crystal & system & method & remark & result \\
\hline
Ag at the coincidence interface of Mo(110) with Ti(0001) & one solute atom per 1.05 nm², matched at 15:14 surface cells, rotated by 0.4°, Ti strained by 1.4% and -0.6% & r2SCAN & not checked against measurements; an idealized interface, with no sites tried inside the Ti; the partner has distorted; a lower, rearranged form isn't counted; the host has moments that may be an artifact & free-surface segregation energy from a substitutional site in bulk Mo (negative if bound) (solute on the Ti fracture surface) -2.00 eV \\
Cu-segregated Mo(110)/3C-SiC(111) coincidence interface, Si-terminated & Γ = 1/0.84 atoms/nm², 6:5 interface supercell, twisted by 19.5°, SiC lattice strained 2.3% and 0.2% & r2SCAN & not checked against measurements; an idealized interface, with no sites tried inside the SiC & free-surface segregation energy from a substitutional site in bulk Mo (negative if bound) (solute on the Mo fracture surface) -1.25 eV \\
Rh at the Σ13 (510)[001] symmetric tilt grain boundary in bcc Mo & solute coverage of one atom per 0.76 nm² & r2SCAN & not checked against measurements & free-surface segregation energy from a substitutional site in bulk Mo (negative if bound) (solute left where the cleavage finds it) -1.70 eV \\